| Crystal | Space group | Functional | Magnetic moment [μB per atom] |
|---|---|---|---|
| trigonal InNi2Se3 | P-3m1, No. 164 | r2SCAN meta-GGA | 0.00 |